First-principles data

Formula  Symmetry  Theory  Result
VOF2  P1  r²SCAN+U  hole mass (at 10° from a) 2.6 m_e; hole mass (at 10° from the normal to the ac plane) 9.6 m_e
LaPdCuSb2  P4/nmm  r²SCAN  mean Bader charge (La) 1.59 e; mean Bader charge (Pd) -0.63 e; mean Bader charge (Cu) -0.21 e; mean Bader charge (Sb) -0.38 e
TmMn6Ge6  P6/mmm  r²SCAN  absorption of a small sphere in water (400 to 700 nm) 12 μm²/μm³; absorption of a small sphere in water (700 to 1350 nm) 4.0 μm²/μm³
Y6SnBi2Te3  C2/m  r²SCAN+rVV10  reflectance (450 nm) 36 %; reflectance (550 nm) 36 %; reflectance (633 nm) 35 %; reflectance (650 nm) 35 %
Er2OS2  P21/c  r²SCAN  electron mass (along b) 1.3 m_e; electron mass (at 19° from c) 2.7 m_e; electron mass (at 19° from the normal to the bc plane) 9.0 m_e
Ba8AgBi5  I-4  r²SCAN shifted to the HSE06 gap + spin-orbit coupling  refractive index at 589 nm (across c) 3.05; refractive index at 589 nm (along c) 3.18
Mg2Ga2Al3  C2/m  r²SCAN  unscreened plasma energy of free electrons 6.60 eV; least unscreened plasma energy over polarisations 5.50 eV; lowest plasmon 14.13 eV; plasmonic quality −ε1/ε2 at 633 nm 0.33; sunlight absorbed by an opaque piece 26 %; daylight through a 10 nm film 8 %
Magnéli phase V5O9  P-1  r²SCAN+U  log moment slope with log volume 0.09; hydrostatic bulk modulus 193 GPa